{"compound": "tetragonal BeZnCd2Se4", "space_group": "No. 111", "method": "PET-OMAD-S+D3(BJ) (machine-learned potential)", "remark": "doubtful: the cell and its end members may not have kept one structure", "energy of mixing ΔE_mix (reference states: BeZn3Se4 and BeCd3Se4, both in space group P-43m) [meV per atom]": 10.18}